DFT results

| Compound | Symmetry | System | Functional | Remark | Result |
|---|---|---|---|---|---|
| Ti2NbRu3 | P4/mmm | (101) surface, 8.7 Å film | optB88-vdW | - | N(E) within ~0.2 eV of E$_{F}$ 0.781 states/eV per atom |
| CrCo$_{5}$ intermetallic | - | slab cut parallel to the (100) plane, thickness ≈ 7 Å, indexed as {110} in the underlying cubic cell | r2SCAN | doubtful | N(E) within ~0.2 eV of E$_{F}$ 1.033 states/eV per atom; spin polarization around the Fermi energy -55.95 %; maximum spin magnetic moment on a single atom 2.750 Bohr magnetons |
| MgScGa intermetallic | No. 189 | (10$\bar{1}$0) slab, 12.0 Å thick film | HSE06 | - | N(E) within ~0.2 eV of E$_{F}$ 0.415 states/eV per atom |
| nickel vanadium selenide (NiV$_{2}$Se$_{4}$) | No. 12 | - | r2SCAN | - | N(E) within ~0.2 eV of E$_{F}$ 0.677 states/eV per atom |
| Mg$_{4}$Rh$_{2}$Ag$_{3}$ intermetallic | No. 164 | (10$\bar{1}$0) slab, 15.4 Å thick film | PBEsol | - | N(E) within ~0.2 eV of E$_{F}$ 0.385 states/eV per atom |
| WPd$_{12}$ intermetallic | No. 204 | (001) slab, 7.3 Å thick film | r²SCAN+SOC | - | N(E) within ~0.2 eV of E$_{F}$ 0.980 states/eV per atom |
| Y2PtTe | - | (11-20) film, about 10 Å thick (on the ordered crystal's own axes), with Ir for the outermost Pt | r2SCAN | - | N(E) within ~0.2 eV of E$_{F}$ 0.582 states/eV per atom |
| Mg$_{2}$Pd$_{3}$Sn intermetallic | No. 164 | - | PBEsol | - | N(E) within ~0.2 eV of E$_{F}$ 0.346 states/eV per atom |